SrAuP (11-20) surface (space group No. 194), film 8.6 angstroms in thickness
functional: DFT-r2SCAN
specific surface energy: 0.8 J/m2

Sc3IrGa2Al3 (10-10) surface (space group No. 189), film 17.2 angstroms in thickness
functional: DFT-PBEsol
specific surface energy: 1.8 J/m2

beta-molybdenum monoboride (100) surface, film 9.4 angstroms in thickness
functional: DFT-HSE06
remark: doubtful: it includes the strain energy of another functional's geometry
specific surface energy: 4.1 J/m2

ScFeSi (100) surface (space group No. 139), film 9.6 angstroms in thickness
functional: DFT-PBEsol
specific surface energy: 2.3 J/m2

Ba2SnTe3 (space group P-3m1), (11-20) surface, 7.1 Å film
functional: DFT-r2SCAN
specific surface energy: 0.5 J/m2

CaIn2Ir4Sn4 (001) surface (space group No. 121), film 4.8 angstroms in thickness
functional: r2SCAN+SOC
remark: doubtful: it includes the strain energy of another functional's geometry
specific surface energy: 1.4 J/m2

Ni3Sb2As2 (010) surface (space group No. 14), film 6.4 angstroms in thickness
functional: r2SCAN+rVV10
specific surface energy: 1.2 J/m2

copper tungstate (001) surface (space group No. 14), film 7.9 angstroms in thickness
functional: N12
remark: not the ground state; doubtful: it includes the strain energy of another functional's geometry
specific surface energy: 0.6 J/m2